Computed values

AlCrV2O8 in P-1 by r2SCAN+U => enthalpy of formation -2.56 eV atom⁻¹
LuHfPO2 in P3m1, No. 156 by DD-r2SCANH with spin-orbit coupling => theoretical band gap 1.66 eV